Task: estimate the Stillinger-Weber (force field) result for monoclinic ordered CdSe₀.₇₅Te₀.₂₅ [No. 8] (-1.2% biaxial strain parallel to (100)).
Answer: atomic volume 28.7 Å³/atom

Q: What does DFT (PBEsol) give for orthorhombic KAsHf₂O₆ [No. 38] (pressure: 9 GPa)?
A: The atomic volume is 13.0 Å³/atom.

Q: What does DFT-LDA give for orthorhombic Ga₂Ni₂Y [No. 70]?
A: The density of electronic states g(E) within roughly 0.2 eV on either side of the Fermi level is 0.731 states/eV per atom.

Q: What does HSE06 hybrid DFT give for monoclinic CaSrRb₂AsP [No. 6] (+1.5% uniaxial strain parallel to [100])?
A: The calculated direct band gap is 1.948 eV, the hole conductivity effective mass (directional harmonic mean) is 1.145 m0, the E_strained − E_unstrained is 0.608 meV per atom and the σ (uniaxial, tension positive) is 0.390 GPa.